Computed values

[r²SCAN+rVV10//rev-vdW-DF2] Al(CH2CHCH2)(C2H5)2(ads) → Al(CH2CHCH2)(C2H5)(ads) + C2H5(ads) on Ni2Al3(10-11) with Al termination (remark: the same calculation in rev-vdW-DF2 missed its lab check; the barrier may be too low, as DFT didn't follow the whole path): activation barrier from the adsorbed reactant = 0.26 eV, energy of the transition state relative to the gas-phase reactant = -2.21 eV
[r²SCAN+rVV10] wurtzite ZnO with zirconium substituted on 4.17% of cation sites and a compensating cation-vacancy concentration of 4.17% of cation sites, unstressed, one Zn44Zr2O48 SQS, +P to −P along the lowest unconstrained path located, 48 f.u. switched (remark: not checked against measurements): switching barrier = 68.4 meV per formula unit
[DD-RSH-CAM] orthorhombic Sb2Se3, interstitial gold (remark: this charge state isn't settled): distance from the Au atom to its nearest neighbour, Se (charge +3) = 2.53 Å, distance from the Au atom to its nearest neighbour, Se (charge +1) = 2.40 Å, distance from the Au atom to its nearest neighbour, Se (charge -1) = 2.69 Å
[PBEsol on HSE06 geometries] monoclinic HfO2 [P21/c], In on Hf's site next to Nb on Hf's site, charge -1, spin 1/2, about C1 symmetry: net spin on all the Hf atoms = 0.08 electrons, net spin on all the In atoms = 0.01 electrons, net spin on all the Nb atoms = 0.68 electrons, net spin on all the O atoms = 0.23 electrons
[r2SCAN] anatase TiO2 [No. 141], interstitial beryllium, at the global minimum of its migration energy profile (remark: not checked against measurements): lowest principal value of the elastic dipole (positive if it expands the crystal) (charge +2, Fermi level at the valence band top) = 3.9 eV, middle principal value of the elastic dipole (positive if it expands the crystal) (charge +2, Fermi level at the valence band top) = 3.9 eV, highest principal value of the elastic dipole (positive if it expands the crystal) (charge +2, Fermi level at the valence band top) = 6.9 eV
[ωB97X-D3(BJ)] gas-phase ligand exchange Ir(Me-amd)(CO)2 + Al(CH3)3 → Ir(CH3)(CO)2 + Al(Me-amd)(CH3)2, Me-amd: N,N'-dimethylacetamidinate: reaction entropy at 298 K and 1 bar = 4.7 J/(mol K), zero-point contribution to the reaction enthalpy = 0.3 kJ/mol
[LAK on r²SCAN geometries] amorphous In2O3 (a-In2O3), In atom (bonded to 6 O at 2.09 to 2.36 Å) (the lower in coupling of 2 such), quenched sample no. 5, free of defects (remark: such values missed their lab check, which had only other elements; a learned potential made the glass): quadrupole coupling C_Q of ¹¹⁵In = -156 MHz
[HSE06 ΔSCF on r²SCAN geometries] a-InGaZnO4 (low density, 5.24 g/cc), metal with a share of the trapped electrons at an O vacancy (charge 0) (remark: not checked against measurements; a learned potential made the glass; some sites aren't minima in HSE06; some sites include a lasting rearrangement of the glass): core-level Ga 2p binding-energy shift (relative to its element's mean in the defect-free film, mean over 26 sites where that is Ga) = -0.38 eV, core-level Ga 2p binding-energy shift (relative to its element's mean in the defect-free film, lowest of 26 sites where that is Ga) = -0.76 eV, core-level Ga 2p binding-energy shift (relative to its element's mean in the defect-free film, highest of 26 sites where that is Ga) = 0.16 eV, scatter (1σ) of the core-level Ga 2p binding-energy shift (over 26 sites where that is Ga) = 0.26 eV
[HSE06] ZrHfO4 [No. 7], pair made of a substitutional silicon impurity at the hafnium site and a missing oxygen atom, O site, CN = 2 Hf + 1 Zr, ⟨d⟩ = 2.11 Å, M = 1 μB (q = +1) and 0 μB (q = 0), metastable geometry for q = +1 (remark: it has rearranged away from the named sites; one charge is never the lowest (negative U); such values missed their lab check): relaxation energy (charge +1, from the geometry of charge 0) = 1.41 eV, Huang Rhys factor (charge +1, from the geometry of charge 0) = 44, effective phonon energy (charge +1, along the +1/0 configuration coordinate) = 28 meV, relaxation energy (charge 0, from the geometry of charge +1) = 1.50 eV, Huang Rhys factor (charge 0, from the geometry of charge +1) = 40, effective phonon energy (charge 0, along the +1/0 configuration coordinate) = 33 meV
[LAK on r²SCAN geometries] amorphous indium-gallium oxide (3:1 In:Ga), In atom (bonded to 5 O and 1 H; to 5 O without the defect; 2.19 Å from the defect) at an O vacancy with one H 2.3 Å away (charge -1; as H on metal; the missing O was bonded to 3 In; the metals nearest to the vacant site are In at 1.3 Å, In at 2.0 Å, In at 2.5 Å, In at 3.7 Å and In at 3.8 Å) (remark: such values missed their lab check, which had only other elements; a learned potential made the glass; the structure isn't a minimum in HSE06; it may ionize in a larger cell; metals trap two of the electrons, and in HSE06 such forms are almost never as stable as charge +1): quadrupole coupling C_Q of ¹¹⁵In = -119 MHz
[r²SCAN molecular dynamics] α-quartz SiO2(0001) slab carrying 9.7 geminal silanols per nm², onto which 2.8 HCl per nm² were placed, one impact of a neutral 25 eV Ar atom, normal incidence (θ = 0°), target point 0.1 Å from the highest Si atom, passing 1.83 Å from H 1.2 Å above the top and 1.46 Å from H 0.7 Å above the top, slab held at 0 K, depth below the uppermost host atom (negative values above it) (remark: one trajectory, not a mean): distance from the projectile to its nearest atom (at 38.7 fs) = 1.84 Å, distance from the projectile to its nearest atom (at 48.8 fs) = 1.71 Å, distance from the projectile to its nearest atom (at 72.2 fs) = 2.38 Å, distance from the projectile to its nearest atom (at 123.5 fs) = 2.38 Å, distance from the projectile to its nearest atom (at 199.5 fs) = 3.16 Å, distance from the projectile to its nearest atom (at 250.7 fs) = 3.68 Å
[harmonic transition-state theory on rev-vdW-DF2] reaction Sc(acac)3* → Sc(CH3C(O)CHC(CH2)O)(acac)2* + H* on Al/Sc-terminated Al3Sc(111) precovered with 15.3 Al per nm², 2.03 nm² cell, acac: acetylacetonate (remark: this method missed its lab check on clean surfaces' barriers; the surface itself rearranges; the layer rearranges into a higher form than its reference, and a lower one may exist; may be too fast, as any rise to the separated fragments isn't counted): log10 of the reaction probability per collision from the gas (300 °C) = 0.0